First-principles data

Q: What does r2SCAN give for FeNbGe (P-62m, no. 189)?
A: The magnetic moment is 0.00 μB per atom.